ullmannite nickel antimony sulfide was studied in DFT (r2SCAN), where its N(E) within ~0.4 eV of EF equals 0.452 states/eV per atom.
Within DFT (r2SCAN), a neutral Cu-on-Au antisite (next to 3 Bi, 2 Cu and 3 Sn) in Au2Cu2Sn3Bi (P3m1) (32-atom cell) is found to have a N(E) within ~0.4 eV of EF of 0.404 states/eV per atom.
In(Ga) in Ga2MnBaGe (P2/m) (1 of 12 replaced) was studied in r²SCAN+SOC, where its N(E) within ~0.4 eV of EF equals 0.375 states/eV per atom.
Within r²SCAN+SOC, Sn substituting for As (8-fold site) in Sr2Ag4SbAs3 (C222) (1 in 9) is found to have a N(E) within ~0.4 eV of EF of 0.251 states/eV per atom.
Within DFT (LDA), ZnRh3Ca2 (R-3m) is found to have a N(E) within ~0.4 eV of EF of 0.904 states/eV per atom.
Within r²SCAN+rVV10, Cl(Te) in NiAs-type palladium monotelluride (1 of 16 replaced) is found to have a N(E) within ~0.4 eV of EF of 0.515 states/eV per atom.
Ir substituting for Co (next to 8 Si) in MoCo3Si5 (I-4m2) (1 in 12) was studied in DFT (LDA), where its N(E) within ~0.4 eV of EF equals 0.300 states/eV per atom.
Within DFT (r2SCAN), Vac(Ca)× in Cu2CaP2 (I4/mmm) (calculated in a cell of 25 atoms) is found to have a N(E) within ~0.4 eV of EF of 0.164 states/eV per atom.
Within DFT (r2SCAN), a neutral Au-on-Sc antisite (site 2 of 2) in ScAuGa (P-6m2) (36-atom cell) is found to have a N(E) within ~0.4 eV of EF of 0.441 states/eV per atom.
Within DFT (r2SCAN), Al(Fe) (next to 5 Co and 3 Fe) in Co3Fe5 (R-3m) (1 of 20 replaced) is found to have a N(E) within ~0.4 eV of EF of 0.359 states/eV per atom, a spin polarisation in the vicinity of the Fermi level of -18.96 %, a total magnetic moment per cell of 72.29 μ_B and a maximum local spin moment of 2.996 μ_B.
W(Ta) (next to 6 Nb and 2 Ta) in ordered Ta0.1875Nb0.8125 (Amm2) (1 of 6 replaced) was studied in r²SCAN+SOC, where its N(E) within ~0.4 eV of EF equals 1.307 states/eV per atom.
In substituting for Al in Mo3Al2C (P4132) (1 in 8) was studied in r²SCAN+SOC, where its N(E) within ~0.4 eV of EF equals 0.614 states/eV per atom.
Within DFT (r2SCAN), In(Ag) in Ag2Pd9Fe (P4/mmm) (1 of 4 replaced) is found to have a N(E) within ~0.4 eV of EF of 0.802 states/eV per atom, a spin polarisation in the vicinity of the Fermi level of -23.40 %, a total magnetic moment per cell of 10.42 μ_B and a maximum local spin moment of 3.592 μ_B.
Y8GeP3Te4 (R-3m) was studied in hybrid DFT (HSE06), where its N(E) within ~0.4 eV of EF equals 0.278 states/eV per atom.
Within DFT (r2SCAN), a neutral Y vacancy in MgLa2Y (C2/m) (32-atom cell) is found to have a N(E) within ~0.4 eV of EF of 1.243 states/eV per atom.
Zr7As4 (P-1) was studied in r²SCAN+SOC, where its N(E) within ~0.4 eV of EF equals 0.629 states/eV per atom.
Vac(Cu)× (site 1 of 3) in Cu5S4 (I-42m) (calculated in a cell of 36 atoms) was studied in optPBE-vdW, where its N(E) within ~0.4 eV of EF equals 0.685 states/eV per atom.
Within r²SCAN+SOC, Sc2SbTe (R-3m) is found to have a N(E) within ~0.4 eV of EF of 0.536 states/eV per atom.
Within DFT-PBEsol, Mg(Al) (site 2 of 5) in Al5In3N6P2 (P3m1) (1 of 15 replaced) is found to have a N(E) within ~0.4 eV of EF of 0.087 states/eV per atom.
Within DFT-PBEsol, a neutral Y interstitial in YRu6As4 (P-6m2) (33-atom cell) (remark: doubtful: the average over energy may be far from the value at the Fermi level itself, and can even change the other way) is found to have a N(E) within ~0.4 eV of EF of 0.494 states/eV per atom.
Within DFT (LDA), As substituting for Bi in Au3Sn2Bi2 (C2/m) (25% As) is found to have a N(E) within ~0.4 eV of EF of 0.424 states/eV per atom.
Pt5ScP (P4/mmm) was studied in HSEsol, where its N(E) within ~0.4 eV of EF equals 0.148 states/eV per atom.
C substituting for N (site 2 of 6) in ZrTiN2 (P3m1) (5.56% C) was studied in DFT-PBEsol, where its N(E) within ~0.4 eV of EF equals 0.352 states/eV per atom.
Within DFT (r2SCAN), Ca(Sr) (8-fold site) in PdSr3P4 (Immm) (1 of 12 replaced) is found to have a N(E) within ~0.4 eV of EF of 0.258 states/eV per atom.